{"formula": "Cr2O3", "sg": "Ia-3, No. 206", "case": "transition: Curie", "xc": "r2SCAN+U fit to orders", "mean-field Curie temperature by the fit to orders [K]": 81, "Curie-Weiss temperature by the fit to orders [K]": 80, "magnon bandwidth by the fit to orders [meV]": 22, "spin-wave stiffness by the fit to orders [meV Å²]": 19, "observed": "Cr2O3 (α, R-3c): Curie-Weiss temperature = -490 K"}